First-principles data

Within r2SCAN+rVV10, the Ti₂GaC(0001)/zinc gallate (111) interface (remark: this method failed a lab check: work of separation) is found to have a work of separation of 3.54 J/m². silver(001) on a boron oxide (011̄1) (trigonal boria structure) substrate was studied in r2SCAN+rVV10, where its spacing equals 2.58 Å.